Simulation summary

Within HSE06@PBE, a 2D slab of alpha-anhydrous magnesium chloride (space group R-3m) (thickness 1 layer) is found to have a CBM depth below vacuum of 1.75 eV. Within PBE0@PBE, the (0001) beta-trigermanium tetranitride surface (space group P63/m) (6.1 Å slab) is found to have a CBM depth below vacuum of 4.17 eV. Within r2SCAN meta-GGA, the (0001) dipraseodymium trioxide surface (space group P-3m1) (5.9 Å slab) is found to have a CBM depth below vacuum of 3.26 eV. In the lab, Pr2O3 (phase not stated) shows an electron affinity of 2.5 eV. the (110) TiSnSe4 surface (space group Imma) (10.4 Å slab) was studied in DFT (PBEsol), where its CBM depth below vacuum equals 5.27 eV. Within HSE06 hybrid DFT, the (010) orthorhombic dicalcium germanide surface (7.2 Å slab) is found to have a CBM depth below vacuum of 3.00 eV. The (100) surface of theta-Al2O3 (space group C2/m) (17.2 Å film) was studied in DFT (PBEsol), where its CBM depth below vacuum equals 2.60 eV. Experimentally, Al2O3 (phase not stated) has an electron affinity of 1.92 eV. Within HSE06 hybrid DFT, the (010) surface of Na2S (space group Pnma) (8.6 Å film) is found to have a CBM depth below vacuum of 1.85 eV. A 2D slab of AgGaBr4 (space group C2/m) (thickness 1 layer) was studied in PBE+D3(BJ), where its CBM depth below vacuum equals 4.60 eV.